Calculated properties

At the r2SCAN level, K2Sn(BO3)2 (R-3m) shows a ρ of 3.80 g/cm3, a ΔE vs. competing phases of 5 meV/atom and a cohesive energy (E_coh) of 5.43 eV atom⁻¹.
At the r2SCAN, for the best-conducting or the mean polarisation level, YCoSn (Pnma) (remark: above a zero of ε1 at 0.23 eV that is too damped to count) shows an energy of the lowest-lying plasmon mode for the most conducting or the mean polarization of 14.34 eV.
According to r2SCAN, NbW2 (Fmmm) has a volume of 16 Å³ per atom.
According to r2SCAN, the (102) surface of ZnIn2SnAs4 (I-42m) has an ionization energy of 5.1 eV.